CdZnS2 (P3m1), Au substituting for Cd (site 1 of 2), 25% Au by HSEsol (remark: doubtful) → net spin magnetic moment per cell 0.002 Bohr magnetons, largest atomic spin magnetic moment 0.001 Bohr magnetons
trigonal ordered W0.5Mo0.5SSe (P3m1), neutral V_Mo, 24-atom cell by rev-vdW-DF2 (remark: doubtful: the moment doesn't fit the electron count, so bands are partly filled on this k-mesh) → net spin magnetic moment per cell 0.753 Bohr magnetons, largest atomic spin magnetic moment 0.116 Bohr magnetons
wurtzite aluminium arsenide, neutral V_As, 72-atom cell by r²SCAN+D4 (remark: doubtful) → net spin magnetic moment per cell 0.500 Bohr magnetons, largest atomic spin magnetic moment 0.040 Bohr magnetons
BiSbTe2 (P3m1), neutral Sb vacancy (site 3 of 3), 36-atom cell by PBE+D3(BJ) (remark: doubtful: the moment doesn't fit the electron count, so bands are partly filled on this k-mesh) → net spin magnetic moment per cell 1.221 Bohr magnetons, largest atomic spin magnetic moment 0.087 Bohr magnetons
monoclinic chromium difluoride (P21/c), O_F, under -1.2% of biaxial strain in the (100) plane, 4.17% O by DFT (PBE) → net spin magnetic moment per cell 47 Bohr magnetons, largest atomic spin magnetic moment 4.053 Bohr magnetons
orthorhombic titanium orthosilicate (Pnc2), neutral V_Ti, 24-atom cell by WC → net spin magnetic moment per cell 4 Bohr magnetons, largest atomic spin magnetic moment 0.662 Bohr magnetons
PbFCl-type GdOBr (P4/nmm), Se substituting for Br, 1 in 8 by DFT (PBE) → net spin magnetic moment per cell 57 Bohr magnetons, largest atomic spin magnetic moment 6.775 Bohr magnetons
monoclinic YScAl4N6 (Cm), S_N (next to 3 Al and 1 Sc), 1 in 18 by mBJ (remark: doubtful) → net spin magnetic moment per cell 0.000 Bohr magnetons, largest atomic spin magnetic moment 0.001 Bohr magnetons
cubic LiSrTiH6 (F-43m), neutral V_Sr, 36-atom cell by DFT (PBE) → net spin magnetic moment per cell 1.999 Bohr magnetons, largest atomic spin magnetic moment 0.440 Bohr magnetons
tetragonal ordered Ga0.75Al0.25P (P-4m2), Si_P (next to 4 Ga), 1 in 16 by DFT (PBE) (remark: doubtful) → net spin magnetic moment per cell 0.256 Bohr magnetons, largest atomic spin magnetic moment 0.038 Bohr magnetons
β-trisilicon tetranitride (P63/m), C_N (site 1 of 2), 6.25% C by DFT (PBEsol) → net spin magnetic moment per cell 1 Bohr magnetons, largest atomic spin magnetic moment 0.349 Bohr magnetons
tetragonal ordered AlAs0.5Sb0.5 (P-4m2), neutral V_Al (next to 4 As), 32-atom cell by PBE+D3(BJ) (remark: doubtful) → net spin magnetic moment per cell 0.198 Bohr magnetons, largest atomic spin magnetic moment 0.039 Bohr magnetons
orthorhombic boron nitride (Cmc21), neutral V_N, under +1% of biaxial strain in the (11-20) plane, 32-atom cell by DFT (PBEsol) → net spin magnetic moment per cell 1 Bohr magnetons, largest atomic spin magnetic moment 0.327 Bohr magnetons
W4S3Se3Te2 (P3m1), Cl substituting for Te (site 1 of 2), 1 in 6 by r²SCANh (remark: doubtful) → net spin magnetic moment per cell 0.500 Bohr magnetons, largest atomic spin magnetic moment 0.112 Bohr magnetons
β-Y2Si2O7 (C2/m), Al substituting for Si, 16.7% Al by DFT (LDA) → net spin magnetic moment per cell 1 Bohr magnetons, largest atomic spin magnetic moment 0.404 Bohr magnetons
rhombohedral GaSc3O6 (R-3), Cd_Sc (site 1 of 2), 1 in 12 by r²SCAN+rVV10 → net spin magnetic moment per cell 1 Bohr magnetons, largest atomic spin magnetic moment 0.106 Bohr magnetons
hexagonal lithium niobite (P63/mmc), neutral V_Nb, 32-atom cell by DFT (PBEsol) (remark: doubtful: the moment doesn't fit the electron count, so bands are partly filled on this k-mesh) → net spin magnetic moment per cell 1.125 Bohr magnetons, largest atomic spin magnetic moment 0.227 Bohr magnetons
Na3OCl (Pm-3m), Se substituting for Cl, 1 in 8 by DFT (r2SCAN) → net spin magnetic moment per cell 0.999 Bohr magnetons, largest atomic spin magnetic moment 0.136 Bohr magnetons
monoclinic ordered Ga0.2Al0.8P0.4Sb0.6 (Cm), Te_P (site 1 of 2), 1 in 6 by PBE+D3 (remark: doubtful) → net spin magnetic moment per cell 0.000 Bohr magnetons, largest atomic spin magnetic moment 0.000 Bohr magnetons
cubic rubidium magnesium hydride, Ba_Rb, 1 in 8 by PBE+D3 (remark: doubtful) → net spin magnetic moment per cell 0.407 Bohr magnetons, largest atomic spin magnetic moment 0.008 Bohr magnetons
rhombohedral ordered Al1.5Ga0.5O3 (R3), Hg_Ga, 1 in 4 by revPBE → net spin magnetic moment per cell 1 Bohr magnetons, largest atomic spin magnetic moment 0.149 Bohr magnetons
Ga2SeS (P-6m2), Ge substituting for Ga (next to 1 Ga and 3 Se), 1 in 16 by BLYP+D3 (remark: doubtful: the moment doesn't fit the electron count, so bands are partly filled on this k-mesh) → net spin magnetic moment per cell 0.562 Bohr magnetons, largest atomic spin magnetic moment 0.102 Bohr magnetons
trigonal ordered Ga0.25Al0.75N (P3m1), neutral V_Al (site 1 of 3), 32-atom cell by PBE+D3(BJ) → net spin magnetic moment per cell 0.999 Bohr magnetons, largest atomic spin magnetic moment 0.393 Bohr magnetons
NaMgVO4 (Cmcm), neutral V-on-Mg antisite, 28-atom cell by PBEsol+U → net spin magnetic moment per cell 2.998 Bohr magnetons, largest atomic spin magnetic moment 2.476 Bohr magnetons
m-hafnium dioxide, La_Hf, 1 in 8 by DFT (r2SCAN) → net spin magnetic moment per cell 1 Bohr magnetons, largest atomic spin magnetic moment 0.501 Bohr magnetons
monoclinic ordered Cd0.25Zn0.75S0.75Se0.25 (Pm), Bi_Se, under +1% of biaxial strain in the (001) plane (on the ordered crystal's own axes), 1 in 4 by PBEsol+D3(BJ) (remark: doubtful: the moment doesn't fit the electron count, so bands are partly filled on this k-mesh) → net spin magnetic moment per cell 0.852 Bohr magnetons, largest atomic spin magnetic moment 0.387 Bohr magnetons
Li2ZrMoO6 (R3), Co substituting for Li (3-fold site), 1 in 8 by DFT (PBE) → net spin magnetic moment per cell 2 Bohr magnetons, largest atomic spin magnetic moment 2.290 Bohr magnetons
Cu2O (Pn-3m), neutral O interstitial, 24-atom cell by DFT (PBE) → net spin magnetic moment per cell 1.913 Bohr magnetons, largest atomic spin magnetic moment 0.358 Bohr magnetons
hexagonal MnTaSe2Te2 (P-6m2), Pb_Mn, 1 in 4 by DFT (PBE) (remark: not the ground state; doubtful) → net spin magnetic moment per cell 8.897 Bohr magnetons
molybdenum(IV) sulfide, Cl_S in a sheet, 7.14% Cl by DFT (PBEsol) → net spin magnetic moment per cell 1 Bohr magnetons, largest atomic spin magnetic moment 0.225 Bohr magnetons
M'-yttrium orthotantalate, neutral V_Ta, 24-atom cell by DFT (PBE) → net spin magnetic moment per cell 5 Bohr magnetons, largest atomic spin magnetic moment 0.852 Bohr magnetons
monoclinic ordered In0.4Al0.6Sb (Cm), neutral V_In (site 1 of 2), 30-atom cell by DFT (PBE) (remark: doubtful: the moment doesn't fit the electron count, so bands are partly filled on this k-mesh) → net spin magnetic moment per cell 0.772 Bohr magnetons, largest atomic spin magnetic moment 0.093 Bohr magnetons